Simulation summary

crystal; symmetry; functional; remark; formation enthalpy [eV per atom]; experimental value
Mg4Cd2STe5; P3m1; TM; doubtful: it includes the strain energy of another functional's geometry; -0.70; -
Sc4Pt2PdLi; R-3m; PET-OMat-S (machine-learned potential); -; -0.92; -
Ge1 O4 V1; #59; HSE06 hybrid DFT; doubtful: it includes the strain energy of another functional's geometry; -2.14; -
Al1 Cl6 Co1; #12; SCAN+rVV10; doubtful: it includes the strain energy of another functional's geometry; -1.43; -
Au1 Hf3; #123; OFR2; -; -0.31; -
Cu4 Pb1 S4 Se2 Sn1; #8; BEEF-vdW; doubtful: it includes the strain energy of another functional's geometry; -0.29; -
Hg2 Mg1 Pb1 Te4; #121; HSE06 hybrid DFT; -; -0.42; -
Hf4MgGaN2; P-6m2; mBEEF; -; -1.05; -
Ge1 Mg1 O3; #11; rSCAN; doubtful: it includes the strain energy of another functional's geometry; -2.30; Ge1 Mg1 O3 (phase not stated): formation enthalpy -1208.3 kJ/mol (298 K)
Na2 O1; #186; r2SCAN+rVV10; doubtful: it includes the strain energy of another functional's geometry; -1.33; Na2 O1 (Fm-3m): formation enthalpy -414.22 kJ/mol, or -1.431 eV/atom (298.15 K)
ZrSn3S6Te2; P3m1; rev-vdW-DF2; -; -0.63; -
LuCuO3; R-3c; DFT (PBEsol); -; -2.01; -
Pd4 W1; #166; RPA@r2SCAN; -; -0.01; -
Al1 B2 N3; #176; r2SCAN+rVV10; -; -1.18; -
Br1 Ca1 H1 O1; #186; HSE06 hybrid DFT; doubtful: it includes the strain energy of another functional's geometry; -2.13; -
Cd3 Hg2 S8 Zn3; #156; HSE06 hybrid DFT; -; -0.65; -